First-principles data

Task: estimate the r2SCAN+D4 result for Ca₁₂Al₁₄O₃₃ (C12A7) (I4̄) (remark: without LO-TO splitting).
Answer: ω_max(Γ) 939 cm-1